{"compound": "Zr3CoGa3", "space_group": "Cmcm", "method": "DFT (r2SCAN)", "site magnetic moment (max.) [μ_B]": 1.57, "saturation magnetisation μ_0M_s [T]": 0.00, "magnitude of the spin polarization at the Fermi level [%]": 0.00, "magnetic energy difference ΔE = E_other − EFM (lowest-energy other order) [meV per magnetic atom]": -29}
{"compound": "TaNi6Al", "space_group": "P63/mmc", "method": "DFT (r2SCAN)", "net magnetic moment μ [μB per atom]": 0.00}
{"compound": "PbTiTeO6", "space_group": "P312", "method": "DD-r²SCANH with spin-orbit coupling", "Eg^dir − Eg (DD-r2SCANH) [eV]": 0.00}
{"compound": "K2TlGdI6", "space_group": "P21/c", "method": "DFT (r2SCAN)", "B0 [GPa]": 11}